Task: estimate the DFT (r2SCAN) result for a neutral Ru-on-Cu antisite in RuNi2Cu in P-6m2 (36-atom cell).
Answer: mean outward shift of the defect site's first shell of neighbours 0.012 Å and largest shift of a host atom 0.032 Å

Task: estimate the r2SCAN+SOC result for InZnAgTi (110) in P4mm (4.2 Å thick film) (remark: doubtful: it includes the strain energy of another functional's geometry).
Answer: surface energy 1.16 J/m2

Q: What does hybrid DFT (HSE06) give for Co2NiGe2 (11-20) in P-6m2 (7.7 Å thick film) (remark: not the ground state)?
A: The work function is 4.90 eV.

Task: estimate the PBEsol+DMFT result for a neutral Mn-site vacancy (VMn) in NiMnSrGe2 in I-4m2 (calculated in a cell of 25 atoms).
Answer: largest lasting moment of a d shell in the paramagnet 2.831 μB and largest instantaneous moment of a d shell 3.188 μB

Task: estimate the Stillinger-Weber (force field) result for Zn4STeSe2 in Pm.
Answer: transverse speed of sound in a polycrystal 2.594 km/s and elastic Debye temperature 301.3 K

Task: estimate the DFT (r2SCAN) result for Ga3Al2N3Sb2 in Cm.
Answer: density 5.199 g/cm³, mean distance to the nearest neighbour 2.058 Å, lattice constant a 20.85 Å, lattice constant b 3.222 Å, lattice constant c 5.279 Å and β of the conventional cell 98.68 °

Task: estimate the DFT (PBEsol) result for the (110) surface of TiNb2Sn in F-43m (4.6 Å film).
Answer: work function 4.35 eV

Q: What does DFT (PBEsol) give for O at the C position (OC) (site 3 of 3) in Ta3Zr2C5 in R-3m (dopant: O, 6.67%)?
A: The density of states within about 0.4 eV of the Fermi level is 0.240 states/eV per atom.